Compound, Case, Functional, Average in-plane Young's modulus Y2D [N/m]
vanadium diselenide (VSe₂), 2D slab, PET-OMat-S (machine-learned potential), 57.36